DFT results

Formula	System	Theory	Remark	Result
hydroxylated α-Al2O3(1-102), with 4.1 terminal OH and 4.1 bridging OH per nm²	surface O atom (bonded to 2 Al, and to C of the adsorbate; 1.3 Å below the adsorbate-free surface's top heavy atom) beside intact adsorbed acetic acid, coverage 0.82 per nm²	HSE06 ΔSCF on r2SCAN+rVV10 geometries	a bond of the surface opens	O 1s core ionization energy (relative to the vacuum level of the surface with no adsorbate, calibrated using one experimental peak) 536.72 eV; E_B(O 1s) − E_B(substrate O 1s) 0.96 eV
4H-carborundum	Ag_{i}, 4H polytype, charge 0, spin 1/2, about Cs symmetry, nucleus: C with 4 Si at 1.88 to 1.90 Å, 2.88 Å from the atom with the most spin, mean of 2 alike	HSE06 hybrid DFT	this charge is never the stable one	smallest-magnitude principal value of the ¹³C hyperfine tensor 12.5 MHz; A(¹³C) principal value (second largest in magnitude) 12.9 MHz; A(¹³C) principal value (largest in magnitude) 21.8 MHz; core-polarization contribution to the ¹³C isotropic hyperfine coupling constant -2.29 MHz